hybrid DFT (HSE06) gives N on O's site next to S on O's site in beta-Ga2O3 (space group C2/m) (charge 0, spin 1/2, on the O site with 3 Ga at a mean 1.91 Å and the O site with 3 Ga at a mean 1.87 Å, about C1 symmetry, nucleus: Ga with 1 N at 1.94 Å and 5 O at 1.95 to 2.14 Å, 1.94 Å from the atom with the most spin) (remark: this charge is never the stable one; the isotropic part lacks core polarization) an isotropic ⁶⁹Ga hyperfine coupling a of -112 MHz and an axial ⁶⁹Ga hyperfine coupling b (A∥ = a + 2b) of 1.79 MHz.
hybrid DFT (HSE06) gives Ga on As's site next to Ga on As's site in zinc-blende GaAs (space group F-43m) (charge -1, spin 1/2, about C1 symmetry, nucleus: Ga with 4 As at 2.44 to 2.46 Å, 6.13 Å from the atom with the most spin) (remark: sensitive to the k-mesh; the isotropic part lacks core polarization) an isotropic ⁶⁹Ga hyperfine coupling a of 48.3 MHz and an axial ⁶⁹Ga hyperfine coupling b (A∥ = a + 2b) of 10.0 MHz.
r²SCAN on HSE06 geometries predicts that the gallium-fluorine pair (GaZr–FO) in m-ZrO$_2$ (charge +1, spin 1/2, on the O site with 3 Zr at a mean 2.09 Å, about C1 symmetry, nucleus: Ga with 5 O at 1.90 to 2.12 Å, part of the defect, 2.12 Å from the atom with the most spin) (remark: a lower, rearranged state exists; the isotropic part lacks core polarization; in a test radical the isotropic part was over 25% off the all-electron value) has an isotropic ⁶⁹Ga hyperfine coupling a of -56.1 MHz and an axial ⁶⁹Ga hyperfine coupling b (A∥ = a + 2b) of -1.03 MHz.
hybrid DFT (HSE06) gives Mn on Ga's site next to P on N's site in wurtzite GaN (space group P63mc) (charge 0, spin 2, about C3v symmetry, nucleus: Ga with 4 N at 1.94 to 2.01 Å, 4.65 Å from the atom with the most spin) (remark: the isotropic part lacks core polarization) an isotropic ⁶⁹Ga hyperfine coupling a of 4.25 MHz and an axial ⁶⁹Ga hyperfine coupling b (A∥ = a + 2b) of 0.30 MHz.